Computed values

Within DFT-r2SCAN, TaMnPt2 in P4/mmm, No. 123 is found to have a mean interband ε2 from 800 to 2500 nm of 22.

Within r2SCAN+rVV10, Y4SnTe3 in I4/mmm, No. 139 is found to have a mean interband ε2 from 800 to 2500 nm of 5.0.

Ca2ScPd9 in P4/mmm, No. 123 was studied in DFT-r2SCAN, where its mean interband ε2 from 800 to 2500 nm equals 18.

Within DFT-r2SCAN, La3Pd4As4 in Immm, No. 71 is found to have a mean interband ε2 from 800 to 2500 nm of 24.